MgZnS2 (Pna21, orthorhombic), (010)-oriented surface by r2SCAN+rVV10 -> specific surface energy 0.67 J/m²
AgAuO2 (P21/c, monoclinic), (11-1)-oriented surface by DFT (r2SCAN) -> specific surface energy 1.02 J/m²
TiCuGa2 (P4/mmm), (100) surface by DFT (r2SCAN) -> specific surface energy 1.72 J/m²
LaNi2SbAs (P4/nmm, tetragonal), (103)-oriented surface, spin polarization neglected by DFT (r2SCAN) -> specific surface energy 1.05 J/m²
InSb2Se3 (P-3m1), (0001) surface by r2SCAN+rVV10 -> specific surface energy 0.14 J/m²
BiInTe3 (P21/m), (101) surface by r2SCAN+rVV10 -> specific surface energy 0.08 J/m²
Zr4VO8 (C2, monoclinic), (20-1)-oriented surface by r2SCAN+U+rVV10 -> specific surface energy 0.71 J/m²
Sr8Ta15PO48 (P1), (001) surface by DFT (r2SCAN) -> specific surface energy 1.17 J/m²
Ca3Ni2Ge3 (Cmcm, orthorhombic), (041)-oriented surface, spin polarization neglected by DFT (PBEsol) -> specific surface energy 0.83 J/m²
Sc3Ni2Si3 (Cmcm, orthorhombic), (001)-oriented surface, spin polarization neglected by DFT (r2SCAN) -> specific surface energy 1.60 J/m²
Nb2B (I4/mcm, tetragonal), (111)-oriented surface by DFT (r2SCAN) -> specific surface energy 3.04 J/m²
SeF4 (P212121, orthorhombic), (105)-oriented surface by r2SCAN+rVV10 (remark: perhaps lowered by a distortion) -> specific surface energy 0.22 J/m²
W2BeB (Amm2, orthorhombic), (001)-oriented surface by DFT (r2SCAN) -> specific surface energy 3.08 J/m²
PtAu5 (C2/m, monoclinic), (101)-oriented surface by DFT (r2SCAN) -> specific surface energy 1.03 J/m²
Ca3Pd2Bi3 (Cmcm, orthorhombic), (170)-oriented surface by r2SCAN+rVV10 -> specific surface energy 0.73 J/m²
Cs16SeF15 (Fm-3m, cubic), (100)-oriented surface by DFT (r2SCAN) (remark: perhaps lowered by a distortion) -> specific surface energy 0.17 J/m²